{"compound": "amorphous SiO2 with 4.1 OH per nm²", "system": "reaction O-H* + LaCp3 → O-La(C5H5)2* + CpH (LaCp3 = tris(cyclopentadienyl)lanthanum) at a full inhibitor layer of (dimethylamino)trimethylsilane (bound by SiMe3(NMe2) + H* → SiC3H9* + C2H7N; 2.8 per nm²), less one molecule per cell,, 1.45 nm² cell, gas at 10 Pa", "method": "transition-state theory on HSE06-D3(BJ)//r²SCAN+rVV10", "remark": "not checked against measurements; one patch of a glass that a learned potential made; the slab has a lower form; with estimated vibrations", "common logarithm of the net per-site reaction rate in s⁻¹ at 150 °C, competition from other reactions ignored": 0.7, "common logarithm of the net per-site reaction rate in s⁻¹ at 250 °C, competition from other reactions ignored": 0.2, "common logarithm of the net per-site reaction rate in s⁻¹ at 350 °C, competition from other reactions ignored": -0.2}
{"compound": "Si(100)-(2×1) with one Si–NH2 and one Si–H per dimer and all Si–NH2 sites along the same edge of the row", "system": "reaction Mo(CO)6 → MoC6O6(NH2)* (in which the surface's Si-N bond parts, with what it took from the surface in brackets), surface cell area 1.18 nm², p = 10 Pa", "method": "transition-state theory on r²SCAN+rVV10", "remark": "this method missed its lab check on sticking probabilities; the product can fall back, so it assumes a further step that takes 1 s; with estimated vibrations", "common logarithm of the net per-site reaction rate in s⁻¹ at 150 °C, competition from other reactions ignored": -13.2, "common logarithm of the net per-site reaction rate in s⁻¹ at 250 °C, competition from other reactions ignored": -13.7, "common logarithm of the net per-site reaction rate in s⁻¹ at 350 °C, competition from other reactions ignored": -14.0, "common logarithm of the net per-site reaction rate in s⁻¹ at 450 °C, competition from other reactions ignored": -14.2}
{"compound": "wurtzite-structure (B4) CoO(0001) with 5.7 bridging OH per nm², standing in for the native oxide of cobalt", "system": "reaction [C2H5O]* + Hf(NMe2)4 → NMe2* + [C2H5O]Hf(NMe2)3 (Hf(NMe2)4 = tetrakis(dimethylamido)hafnium) at a full inhibitor layer of ethanol (bound by EtOH + OH* → C2H5O* + H2O; 5.7 per nm²), less one molecule per cell,, surface cell area 1.40 nm²", "method": "r²SCAN+rVV10", "remark": "not checked against measurements; in the adsorbed product the ligand only bridges to the surface; other bonds change too", "energy of the adsorbed products relative to the separated reactants [eV]": -0.49}
{"compound": "a-HfO2 slab with 6.7 surface OH per nm²", "system": "trichloro(cyclopentadienyl)hafnium adsorbed on a full inhibitor layer of butanethiol (bound by BuSH + OH* → C4H9S* + H2O; 3.3 per nm²), less one molecule per cell,, surface cell area 1.19 nm²", "method": "transition-state theory on r²SCAN+rVV10", "remark": "not checked against measurements; one patch of a glass that a learned potential made; with estimated vibrations", "Arrhenius activation energy of molecular desorption at 250 °C [eV]": 1.52, "log10 of the prefactor of molecular desorption in s⁻¹ at 250 °C": 18.4, "log10 of the rate coefficient for molecular desorption in s⁻¹ at 150 °C": 0.4, "log10 of the rate coefficient for molecular desorption in s⁻¹ at 250 °C": 3.8, "log10 of the rate coefficient for molecular desorption in s⁻¹ at 350 °C": 6.2}